Computed values

Hg2MgS4Sn (Cm) by HISS (remark: doubtful) => theoretical Eg 1.11 eV
Al5Ba (P6/mmm), with the lattice vectors of BaGa5 by HSE06 => theoretical Eg 0.00 eV
AgSn2 (Fm-3m), biaxially strained by +1.6% in the (111) plane by MS-B86bl => theoretical Eg 0.00 eV
Au3Sb (I4/mmm) by r2SCAN+rVV10 => theoretical Eg 0.00 eV
SiBr2Cl (C2/m), at 1 GPa by DD-r2SCANH => theoretical Eg 7.04 eV
zinc-blende GaN (F-43m), +3.6% shear strain between [110] and [001] by HSE06 => theoretical Eg 2.87 eV [expt.: unstrained GaN (zincblende, F-43m): band gap = 3.3 eV (0 K)]
CdCu2S2SnTe2 (Fmm2), P = 0.5 GPa by HSE06 => theoretical Eg 0.57 eV
BiCd2O6Y (R3) by GW (G0W0@r2SCAN) => theoretical Eg 2.62 eV
CsHS (P2_1/m) by GW (G0W0@r2SCAN) => theoretical Eg 5.62 eV
Mg2ScSn (P4/mmm), +2.4% biaxial strain in the (001) plane by vdW-DF-cx => theoretical Eg 0.00 eV
Be2SSe (P-4m2) by B3PW91 => theoretical Eg 3.84 eV
MgPb2Se4Sn (P2/m) by HISS => theoretical Eg 0.27 eV
TiSi2-type Ge2Ti, uniaxial strain ε = -1.5% along [001] by HSE06 => theoretical Eg 0.00 eV [expt.: unstrained Ge2Ti (Fddd): band gap = 0 eV (metallic, no gap)]
chalcopyrite BeN2Si, ε_biax = +2% in the (110) plane, all other strains zero by mBEEF => theoretical Eg 4.39 eV
BeTe (R-3m) by HSE06+D3 => theoretical Eg 2.51 eV [expt.: BeTe (F-43m): band gap = 2.8 eV]
Ga3LaZn (I4mm) by HSE06 => theoretical Eg 0.00 eV